| Crystal | Space group | System | Functional | Remark | D(E) averaged from about 0.2 eV below to about 0.2 eV above EF [states/eV per atom] |
|---|---|---|---|---|---|
| Ce3Co2Zn2 | C2/m, No. 12 | at 6 GPa | SOGGA | - | 1.468 |
| Y2Pt2In | P4/mbm, No. 127 | - | optB88-vdW | doubtful | 0.541 |